Computed values

GeH4 adsorbed on Si(100)-(2×1), with one H on each dimer atom, coverage 0.85 per nm², intact; r²SCAN+rVV10; minimum non-bonding separation of adsorbate Ge from surface H 3.03 Å; largest Ge-H bond length change upon adsorption 0.006 Å